DFT (r2SCAN) gives titanium solute at the Σ3[1$\bar{1}$0](111) symmetrical tilt grain boundary in body-centered cubic molybdenum (most stable site, one solute atom per 0.69 nm²) a closest Ti-Mo separation at the solute atom of 2.69 Å, a Bader charge on the Ti solute atom of 1.22 e and a Voronoi volume of the Ti solute of 17.5 Å3.